| crystal | system | functional | remark | result |
|---|---|---|---|---|
| free-standing (111) slab of monoclinic (P21/c) Hf0.5Zr0.5O2 with 6 cation layers | Hf and Zr in alternate planes, bare, doped with 1 Si for Hf per 49 Å² cell, dopants in the middle layers | r2SCAN+rVV10 | not checked against measurements | energy to dissolve Si, consuming low cristobalite and producing monoclinic HfO2 2.155 eV per Si; unsigned change in vacuum-level step relative to the undoped film 0.43 eV |
| unsupported 6-cation-layer HfO2 (001) slab cleaved from the antipolar Pbca phase | (hkl) on the 10.0 × 5.2 × 5.0 Å cell, no adsorbates, 1 Si replacing Hf per 52 Å² in-plane cell, dopants in the first subsurface cation plane | r2SCAN on r2SCAN+rVV10 geometries | not checked against measurements; includes a lasting rearrangement of the host | energy to dissolve Si, consuming low cristobalite and producing monoclinic HfO2 0.802 eV per Si; change in the vacuum level difference across the slab relative to the undoped slab (surface closer to the dopants minus surface farther away) -0.34 eV |